Calculated properties

When the (110) surface of tetragonal Cd2Zr in I4/mmm, #139 (4.4-Å-thick slab) is calculated with PET-OMat-S (machine-learned potential), the surface energy is 1.00 J/m2.
When CdSiO3 in Cm is calculated with DFT-PBEsol, the formation energy is -1.94 eV/atom. In the lab, CdSiO3 (monoclinic, P21/c) shows a formation enthalpy of -1189 kJ/mol, or -2.465 eV/atom (298 K).
We ran BLYP on the neutral point defect V_{Nb} in rhombohedral NbTaLi2O6 in R3, #146 (supercell size: 40 atoms, reference: pure elements) (remark: doubtful: it includes the strain energy of another functional's geometry) and found that its formation energy is 16.95 eV.
When the neutral point defect Se_{i} in trigonal Pt5S2Se8 in P-3m1, #164 (45-atom simulation cell) is calculated with PBE+D3(BJ), the density of states within about 0.4 eV of the Fermi level is 0.238 states/eV per atom.
We ran DFT-PBEsol on a neutral Ca vacancy in CaYPS in Pmmm (under -1.6% of biaxial strain in the (100) plane (on the ordered crystal's own axes), 32-atom cell) and found that its mean outward shift of the defect site's first shell of neighbours is 0.014 Å and its largest shift of a host atom is 0.050 Å.
When the neutral point defect Te_{Ga} (next to 1 Ga and 3 Te) in a sheet of Ga2TeSe (36-atom simulation cell) is calculated with DFT-PBEsol (remark: doubtful), the work function is 4.68 eV.
When the point defect P_{Se} in orthorhombic Cd2Mg2SeTe3 in Amm2, #38 (1/4 substitution) is calculated with DFT-PBE, the calculated widest gap near the Fermi level is 1.199 eV and the calculated gap between filled and empty levels is 0.000 eV.
We ran DFT (LDA) on the point defect Sb_{Ti} in a sheet of titanium ditelluride (TiTe2) (Sb doping level: 14.3%) and found that its height between the outermost atoms is 3.497 Å, its mean distance from the doped site to its 6 nearest neighbours is 2.951 Å and its change in area per atom is 5.375 %.
When KRb3Bi8 in P-4m2 is calculated with r2SCAN+D3(BJ), the density of states within about 0.4 eV of the Fermi level is 0.500 states/eV per atom.
When monoclinic SnGe3Si2N8 in Pm, #6 is calculated with r2SCANh, the calculated widest gap near the Fermi level is 3.511 eV and the calculated gap between filled and empty levels is 3.511 eV.
When F substituting for O (site 2 of 3) in Pb2ZrTiO6 in I4mm (1 in 18) is calculated with LAK (remark: doubtful: it includes the strain energy of another functional's geometry), the substitution energy is -0.04 eV.
We ran MACE-MPA-0 (machine-learned potential) on the (11-20) surface of rhombohedral CoRh in R-3m, #166 (6.5-Å-thick slab) and found that its surface energy is 2.25 J/m2.
We ran DFT-r2SCAN on Sc4AlGaN6 in C2/m and found that its shortest distance between two atoms is 2.113 Å.
When a two-dimensional crystal of rhombohedral Hf2N2ClBr in R3m, #160 (1L) is calculated with MACE-MPA-0+D3(BJ) (machine-learned potential), the cleavage energy is 0.29 J/m2.
We ran DFT (LDA) on ThCr2Si2-type Ni2KSe2 and found that its density of states within about 0.4 eV of the Fermi level is 1.150 states/eV per atom.
We ran DFT-r2SCAN on a two-dimensional crystal of nickel gallium sulfide (NiGa2S4) and found that its density of states within about 0.4 eV of the Fermi level is 0.026 states/eV per atom, its spin polarisation near the Fermi level is -44.80 % and its largest spin moment on one atom is 1.341 μB.
When S substituting for N in Si2N2O in Cmc21 (1 in 16) is calculated with DFT-PBE, the lattice constant a is 9.127 Å, the lattice constant b is 5.538 Å, the lattice constant c is 4.926 Å, the mean distance from the doped site to its 3 nearest neighbours is 2.231 Å and the change in volume per atom is 2.144 %.
We ran DFT-r2SCAN on rhombohedral magnesium hafnate (MgHfO3) in R3c, #161 and found that its density is 7.407 g/cm³, its lattice constant a is 5.245 Å, its lattice constant c is 14.16 Å and its mean distance from Mg to its 3 nearest neighbours is 2.043 Å.
When the (110) surface of tetragonal Ni2PdCo2 in I4mm, #107 (7.1-Å-thick slab) is calculated with DFT (LDA), the mean distance to the nearest neighbour is 2.364 Å, the distance between the film's outermost nuclei is 5.734 Å and the shortest distance between two atoms is 2.305 Å.
When monoclinic TiHfCl8 in P2, #3 is calculated with vdW-DF-cx (remark: doubtful: it includes the strain energy of another functional's geometry), the energy of mixing from HfCl4 and TiCl4 in the P2/c structure is 0.961 meV/atom.
When monoclinic Ge2Si2N4SO in Cm, #8 is calculated with PBEsol+D3 (remark: doubtful), the hole mass (harmonic mean over directions) is 1.465 m_e.
When orthorhombic Ca4Ba2LiNaN2 in Amm2, #38 is calculated with DFT-r2SCAN, the density of states within about 0.4 eV of the Fermi level is 0.618 states/eV per atom.
We ran r2SCAN+rVV10 on the neutral point defect B_{i} in monoclinic Mo2W3N5 in Cm, #8 (30-atom simulation cell) and found that its density of states within about 0.4 eV of the Fermi level is 0.386 states/eV per atom.
When the point defect N_{S} (site 2 of 3) in trigonal Pt2S3Te in P3m1, #156 (1/12 substitution) is calculated with PBE+D3(BJ), the lattice constant a is 3.668 Å, the lattice constant c is 9.457 Å, the mean distance from the doped site to its 3 nearest neighbours is 2.205 Å and the change in volume per atom is -1.345 %.